Computed values

Calculations on GeAs<sub>2</sub>O<sub>7</sub> (space group P-1, no. 2) with r²SCAN yield a ΔE<sub>f</sub> of -1.41 eV atom⁻¹.
With r²SCAN, we obtain for YMg<sub>11</sub>Au (space group C2/m, no. 12) a ΔE<sub>f</sub> of -0.15 eV atom⁻¹.
With r²SCAN, we obtain for Y<sub>2</sub>Al<sub>2</sub>Ge<sub>2</sub>C (space group I4/mmm, no. 139) a ΔE<sub>f</sub> of -0.61 eV atom⁻¹.
Calculations on LaMoPO (space group P4/nmm) with r²SCAN yield a ΔE<sub>f</sub> of -2.06 eV atom⁻¹.
With r²SCAN+rVV10, we obtain for Tl3Er2YS6 (space group C2/m) a ΔE<sub>f</sub> of -1.74 eV atom⁻¹.
With r²SCAN, we obtain for CaAuGa (space group Imm2, no. 44) a ΔE<sub>f</sub> of -0.78 eV atom⁻¹.
With r²SCAN, we obtain for La<sub>4</sub>ZnGe<sub>3</sub> (space group Pmm2, no. 25) a ΔE<sub>f</sub> of -0.80 eV atom⁻¹.
With r²SCAN, we obtain for CeCuSb<sub>2</sub> (space group P4/nmm, no. 129) a ΔE<sub>f</sub> of -0.78 eV atom⁻¹.